First-principles data

crystal; system; method; remark; Arrhenius parameter Ea of molecular desorption at 250 °C [eV]; lg(k_des/s⁻¹), molecular desorption, T = 150 °C; lg(k_des/s⁻¹), molecular desorption, T = 250 °C; lg(k_des/s⁻¹), molecular desorption, T = 350 °C
a-HfO2 with an OH site density of 6.7 sites/nm²; "Hf(NO3)4 adsorbed on a full inhibitor layer of (dimethylamino)trimethylsilane (bound by SiMe3(NMe2) + H* → SiC3H9* + C2H7N; 2.5 per nm²), less one molecule per cell,, simulation cell cross-section 1.19 nm²"; transition-state theory on optB88-vdW//r2SCAN+rVV10; "not checked against measurements; one patch of a glass that a learned potential made; with estimated vibrations"; 2.07; -3.2; 1.6; 4.8
hydroxylated α-cristobalite SiO2(101) (4.9 single silanols/nm²); (1-ethyl-1,4-cyclohexadiene)(ethylbenzene)ruthenium adsorbed, simulation cell cross-section 1.63 nm²; transition-state theory on rev-vdW-DF2//r2SCAN+rVV10; not checked against measurements; 0.71; 10.2; 11.8; 12.9
clean W(110); "HfCl4 adsorbed on a full inhibitor layer of benzoic acid (bound by PhCOOH → C7H5O2* + ½ H2; 2.0 per nm²), simulation cell cross-section 1.48 nm²"; transition-state theory on optB88-vdW//r2SCAN+rVV10; "not checked against measurements; the inhibitors move aside, over an unknown barrier; with estimated vibrations"; 0.86; 8.1; 10.1; 11.4